Simulation summary

According to PBEsol on rescaled r2SCAN geometries, decohesion at a (100) layer of vanadium atoms substituting for molybdenum in cubic Mo (Im-3m) (Γ_V = 2.52 nm⁻² (1 per 4 primitive 2D cells), cell charge q = 0, cleaved between atomic planes spaced by 1.58 Å) (remark: not checked against measurements; may be of another magnetic state) has a change in work of separation per V solute atom vs. the undoped crystal, without surface relaxation of 0.04 eV, a critical stress σc for rigid cleavage, estimated at the r²SCAN peak-stress opening of 43.4 GPa and a relative change in peak traction compared with the pure crystal, estimated at the r2SCAN peak opening of 2.9 %.